- NdRh3H6 [Cm]: r2SCAN meta-GGA density 8.68 g/cm³, energy relative to competing phases 57 meV atom⁻¹, DOS at the Fermi level 0.27 per eV per atom
- tetragonal Ag2MgSnTe4 [I-42m]: r2SCAN meta-GGA density 5.36 g/cm³, energy relative to competing phases 8 meV atom⁻¹, crystal binding energy relative to isolated atoms 2.85 eV atom⁻¹
- tetragonal Ti6RhGa5 [P4/mmm]: r2SCAN meta-GGA density 6.63 g/cm³, energy relative to competing phases 35 meV atom⁻¹, crystal binding energy relative to isolated atoms 4.53 eV atom⁻¹, DOS at the Fermi level 0.61 per eV per atom
- orthorhombic TaNbW [Fmm2]: r²SCAN+rVV10 density 14.85 g/cm³, energy relative to competing phases 45 meV atom⁻¹, crystal binding energy relative to isolated atoms 7.86 eV atom⁻¹, DOS at the Fermi level 0.93 per eV per atom
- tetragonal Ba4Zr3O10 [I4/mmm]: r²SCAN+rVV10 density 6.15 g/cm³, energy relative to competing phases 0 meV atom⁻¹, crystal binding energy relative to isolated atoms 6.81 eV atom⁻¹
- monoclinic TiNbSbO6 [Cc]: r2SCAN meta-GGA density 5.35 g/cm³, energy relative to competing phases 10 meV atom⁻¹, crystal binding energy relative to isolated atoms 6.05 eV atom⁻¹
- Zn6VO4(PO4)3 [P1]: r2SCAN meta-GGA density 4.04 g/cm³, energy relative to competing phases 12 meV atom⁻¹, crystal binding energy relative to isolated atoms 4.78 eV atom⁻¹
- tetragonal ordered Ta1.5Nb0.5Se [P4mm]: vdW-DF-cx density 11.92 g/cm³, energy relative to competing phases 4 meV atom⁻¹, DOS at the Fermi level 0.58 per eV per atom
- triclinic MgFeBr4 [P-1]: r²SCAN+U density 4.02 g/cm³, energy relative to competing phases 0 meV atom⁻¹
- orthorhombic TiFe7 [Pmmm]: r2SCAN meta-GGA density 7.52 g/cm³, energy relative to competing phases 31 meV atom⁻¹, crystal binding energy relative to isolated atoms 4.72 eV atom⁻¹, DOS at the Fermi level 0.78 per eV per atom
- MgCdSn2P4 [I-4]: r²SCAN+rVV10 density 4.14 g/cm³, energy relative to competing phases -1 meV atom⁻¹, crystal binding energy relative to isolated atoms 3.31 eV atom⁻¹
- tetragonal MgZrSb [I4/mmm]: r2SCAN meta-GGA density 5.59 g/cm³, energy relative to competing phases 48 meV atom⁻¹, crystal binding energy relative to isolated atoms 3.91 eV atom⁻¹, DOS at the Fermi level 0.47 per eV per atom
- hexagonal MgNi3Si2 [P63/mmc]: DFT (PBEsol) density 5.84 g/cm³, energy relative to competing phases 23 meV atom⁻¹, DOS at the Fermi level 0.41 per eV per atom
- tetragonal Ga4SiSb2Te [I-42m]: r²SCAN+rVV10 density 5.22 g/cm³, energy relative to competing phases 20 meV atom⁻¹, crystal binding energy relative to isolated atoms 3.32 eV atom⁻¹
- hexagonal LiYbPb [P-6m2]: r2SCAN meta-GGA density 8.69 g/cm³, energy relative to competing phases -53 meV atom⁻¹, crystal binding energy relative to isolated atoms 2.73 eV atom⁻¹, DOS at the Fermi level 1.24 per eV per atom
- hexagonal Sc3In [P63/mmc]: r²SCAN+rVV10 density 4.52 g/cm³, energy relative to competing phases -25 meV atom⁻¹, crystal binding energy relative to isolated atoms 4.20 eV atom⁻¹, DOS at the Fermi level 0.76 per eV per atom [experiment: density = 4.38 g/cm³ (hexagonal)]
- orthorhombic Sc5In [Cmcm]: DFT (PBEsol) density 4.12 g/cm³, energy relative to competing phases 17 meV atom⁻¹, DOS at the Fermi level 1.62 per eV per atom
- tetragonal BiCrO4 [I41/amd]: r2SCAN meta-GGA density 6.37 g/cm³, crystal binding energy relative to isolated atoms 4.53 eV atom⁻¹
- pyrite-type tin dioxide [Pa-3]: r2SCAN meta-GGA density 7.54 g/cm³, energy relative to competing phases 99 meV atom⁻¹, crystal binding energy relative to isolated atoms 4.75 eV atom⁻¹ [experiment: SnO2 (P42/mnm): density = 6.95 g/cm³ (298 K), cohesive energy = 1381.1 kJ/mol (enthalpy of atomisation at 298.15 K)]
- M'-LuTaO4 [P2/c]: r2SCAN meta-GGA density 9.74 g/cm³, energy relative to competing phases -63 meV atom⁻¹, crystal binding energy relative to isolated atoms 7.43 eV atom⁻¹ [experiment: LuTaO4 (phase not stated): density = 9.75 g/cm³]
- SrRhAs2 [Cmcm]: r2SCAN meta-GGA density 6.63 g/cm³, energy relative to competing phases 37 meV atom⁻¹, crystal binding energy relative to isolated atoms 4.14 eV atom⁻¹, DOS at the Fermi level 0.54 per eV per atom
- monoclinic Ge3TeSe2 [C2/m]: r²SCAN+rVV10 density 5.46 g/cm³, energy relative to competing phases 9 meV atom⁻¹, crystal binding energy relative to isolated atoms 3.52 eV atom⁻¹
- tetragonal LaInO [P4/nmm]: HSE06 hybrid DFT density 6.23 g/cm³, energy relative to competing phases 43 meV atom⁻¹
- antiperovskite Ce3AlN [Pm-3m]: r2SCAN meta-GGA density 6.39 g/cm³, energy relative to competing phases -25 meV atom⁻¹, crystal binding energy relative to isolated atoms 4.94 eV atom⁻¹, DOS at the Fermi level 0.87 per eV per atom